Computed values

BLYP run on BiSbAsPO10 in P1, No. 1 (remark: doubtful: it includes the strain energy of another functional's geometry) finished: mixing energy relative to BiSbAs2O10 and BiSbP2O10 in the P-1 structure = 6.263 meV atom⁻¹